First-principles data

With rev-vdW-DF2, we obtain for ScGe2SbTe5 (P3m1, no. 156) (+1% biaxial strain in the (0001) plane) a calculated minimum direct band gap of 0.370 eV.

Calculations on LiIO3 (P63) (+2% uniaxial strain along [0001]) with PBEsol yield a calculated minimum direct band gap of 3.558 eV.